Simulation summary

compound  symmetry  functional  resistivity–mean free path product along the worst axis [×10⁻¹⁶ Ω m²]
LaPtSb  P63mc  r2SCAN+rVV10  130